First-principles data

formula	symmetry	theory	result	experiment
K₂SnTe₅	I4/mcm, no. 140	r2SCAN	density 4.84 g cm⁻³; E_hull (compound itself excluded from the hull) -9 meV per atom; energy of cohesion 2.69 eV per atom	density = 5.08 g/cm³ (tetragonal, direct density measurement)
AgTiNbO5	C2/m	r2SCAN	density 5.01 g cm⁻³; E_hull (compound itself excluded from the hull) 13 meV per atom; energy of cohesion 6.07 eV per atom	-
Pt₂Ru₃O₇	Cmc2₁, no. 36	r2SCAN	density 9.78 g cm⁻³; E_hull (compound itself excluded from the hull) 114 meV per atom; energy of cohesion 5.04 eV per atom; N(E_F) 0.52 per eV per atom	-
W2RuC	P-6m2	r2SCAN	density 15.77 g cm⁻³; E_hull (compound itself excluded from the hull) 107 meV per atom; energy of cohesion 7.46 eV per atom; N(E_F) 0.46 per eV per atom	-
GeSi₂N₄	Pnma, no. 62	r2SCAN	density 4.15 g cm⁻³; energy of cohesion 5.43 eV per atom	-
Si2O3(SO3)	C2/m	r2SCAN+rVV10	density 2.55 g cm⁻³; energy of cohesion 5.65 eV per atom	-
TiNb₃C₄	Cmmm, no. 65	r2SCAN	density 7.08 g cm⁻³; E_hull (compound itself excluded from the hull) 1 meV per atom; energy of cohesion 7.55 eV per atom; N(E_F) 0.36 per eV per atom	-
Ni15S32	R-3	r2SCAN	density 4.34 g cm⁻³; E_hull (compound itself excluded from the hull) 5 meV per atom; energy of cohesion 3.90 eV per atom; N(E_F) 0.08 per eV per atom	-
La₂AlSe₅	P1, no. 1	r2SCAN+rVV10	density 5.47 g cm⁻³; E_hull (compound itself excluded from the hull) 23 meV per atom; energy of cohesion 5.02 eV per atom	-
Au2CSe	Cmcm	r2SCAN+rVV10	density 11.54 g cm⁻³; E_hull (compound itself excluded from the hull) 206 meV per atom; energy of cohesion 4.35 eV per atom; N(E_F) 0.28 per eV per atom	-
NiFeHfO₅	P2₁/c, no. 14	r2SCAN+U	density 7.05 g cm⁻³; E_hull (compound itself excluded from the hull) 73 meV per atom	-
YV₄S₈	P6₃/mmc, no. 194	r2SCAN	density 3.70 g cm⁻³; E_hull (compound itself excluded from the hull) 72 meV per atom; energy of cohesion 4.92 eV per atom	-
Cs2Ti2NbTe5	P-6m2	r2SCAN	density 5.94 g cm⁻³; E_hull (compound itself excluded from the hull) 161 meV per atom; energy of cohesion 3.69 eV per atom; N(E_F) 0.20 per eV per atom	-
Si₃BP₅	P2₁, no. 4	r2SCAN+rVV10	density 2.67 g cm⁻³; E_hull (compound itself excluded from the hull) 100 meV per atom; energy of cohesion 4.42 eV per atom	-
Lu₂NiFeO₆	P2₁/c, no. 14	r2SCAN+U	density 8.73 g cm⁻³; N(E_F) 0.126 per eV per atom	-
ZnNiGeO₄	Imma, no. 74	r2SCAN+U	density 6.04 g cm⁻³	-